Calculated properties

optPBE-vdW run on LiVF4 (Cmmm, #65) finished: electronic density of states near the Fermi level (within about 0.4 eV) = 0.419 states/eV per atom, degree of spin polarisation around EF = 100 %, largest single-site spin moment (m_max) = 1.863 μ_B
vdW-DF-C09 run on Ca2MnI6, Br at the I position in a sheet, 1 in 24 finished: total spin magnetic moment of the cell = 20 μ_B, largest single-site spin moment (m_max) = 4.612 μ_B
r2SCAN+SOC run on TaNb2Ge2 (P4/mbm), (100) surface, 3.4 Å film finished: work function Φ = 4.34 eV
r2SCAN run on InSbTe2 (P4/mmm), Pb substituting for Sb, 1 in 8 finished: unit-cell parameter a = 4.461 angstrom, c = 6.269 angstrom, mean dopant–neighbour distance over the 6 closest atoms = 3.201 angstrom, ΔV_atom/V_atom = 0.852 %
PBEsol run on Mn3BeSe4 (P-43m, #215) (remark: not the ground state) finished: heat of formation = -0.31 eV per atom
PBEsol run on Al2Si2O7 (C2/m) finished: lowest optical phonon frequency at Γ (imaginary shown as negative) = 14.45 cm⁻¹
PBEsol run on Cu2InO4 (I4_1/a, #88) finished: electronic density of states near the Fermi level (within about 0.4 eV) = 0.460 states/eV per atom, degree of spin polarisation around EF = 10.40 %, largest single-site spin moment (m_max) = 0.099 μ_B
mTASK run on GaAl5PAs5 (R3, #146), neutral vacant As site (site 2 of 3), 24-atom cell finished: calculated largest eigenvalue gap in the neighborhood of the Fermi level = 0.864 eV, calculated energy of the lowest unoccupied state relative to the highest occupied state = 0.000 eV
r2SCAN run on Hf2CSe (P6_3/mmc, #194), (11-20) facet, 5.1 Å film finished: specific surface energy = 2.22 J m-2
SCAN run on SnGe4Si (Pm, #6), Pb at the Sn position (next to 3 Ge and 1 Si), 1 in 4 finished: electronic density of states near the Fermi level (within about 0.4 eV) = 0.063 states/eV per atom
r2SCAN run on AgBiW2O8 (C2/m, #12), neutral Bi self-interstitial, 24-atom cell, from the pure elements finished: formation energy E_f = 3.71 eV
HSE06 run on Hf5Co4Pd (P4/mmm), (101) surface, 9.2 Å film finished: work function Φ = 3.91 eV
r2SCAN+rVV10 run on ordered MoS1.5Te0.5 (C2/m, #12), neutral Mo antisite on the Te site, 24-atom cell, from the pure elements finished: formation energy E_f = 4.06 eV
r2SCAN+SOC run on Ba5Mg4In4 (C2/m, #12), (101) facet, 9.4 Å film (remark: doubtful: the cells may differ in a second way, such as a distortion that only some of them made, so their differences needn't come from the stated change) finished: electronic density of states near the Fermi level (within about 0.2 eV) = 0.592 states/eV per atom
r2SCAN+D3(BJ) run on 1T-PtSe2 (P-3m1), Y substituting for Pt, 1 in 9 finished: electronic density of states near the Fermi level (within about 0.4 eV) = 0.230 states/eV per atom
r2SCAN+D3(BJ) run on BeZnS2 (Pmc21) finished: harmonic average of the effective mass of holes over crystal directions = 0.607 mₑ